Task: estimate the r²SCAN result for SrCu2O2 (I4_1/amd, tetragonal).
Answer: electron mass (in the ab plane) 0.43 m_e and electron mass (along c) 0.55 m_e

Task: estimate the r2SCAN+rVV10 result for CsKPdBr4 (Pmmm, orthorhombic).
Answer: electron mass (along b) 0.54 m_e, electron mass (along c) 0.88 m_e and electron mass (along a) 11 m_e

Task: estimate the r2SCAN+rVV10 result for C13H12N4O4 (P2_1, monoclinic).
Answer: electron mass (along a) 3.7 m_e

Q: What does r²SCAN give for CaSnN2 (R-3m, rhombohedral)?
A: The electron mass (in the ab plane) is 0.20 m_e and the electron mass (along c) is 0.23 m_e.

Q: What does r2SCAN+rVV10 give for C4H12FeN10S4 (P-1, triclinic)?
A: The electron mass (along [10−1]) is 0.70 m_e and the electron mass (at 7° from [110]) is 7.3 m_e.

Q: What does r2SCAN+rVV10 give for C6H8O2 (C2/m, monoclinic)?
A: The electron mass (along b) is 0.67 m_e, the electron mass (at 3° from c) is 1.4 m_e and the electron mass (at 3° from the normal to the bc plane) is 1.7 m_e.

Q: What does r2SCAN+U give for NaV2O4 (Pmmn, orthorhombic)?
A: The electron mass (along c) is 1.7 m_e, the electron mass (along a) is 2.5 m_e and the electron mass (along b) is 17 m_e.

Task: estimate the r2SCAN+rVV10 result for AgBiSnSe3 (P2_1/m, monoclinic).
Answer: electron mass (at 3° from [10−1]) 0.18 m_e, electron mass (along b) 0.29 m_e and electron mass (at 2° from [101]) 0.48 m_e

Q: What does r2SCAN+U give for Ni2Mn3Fe(PO4)6 (P1, triclinic)?
A: The electron mass (at 2° from [11−1]) is 0.73 m_e and the electron mass (along [1−11]) is 1.2 m_e.

Task: estimate the r²SCAN result for RbTl2Zn2F7 (I4/mmm).
Answer: electron mass (in the ab plane) 0.52 m_e

Task: estimate the r2SCAN+rVV10 result for Rb2ZnGeS4 (Fddd).
Answer: electron mass (along c) 0.55 m_e, electron mass (along a) 0.70 m_e and electron mass (along b) 0.86 m_e

Task: estimate the r²SCAN result for Ca2AgWO6 (P2_1/c, monoclinic).
Answer: electron mass (at 13° from the normal to the ab plane) 1.3 m_e, electron mass (along b) 1.7 m_e and electron mass (at 13° from a) 2.3 m_e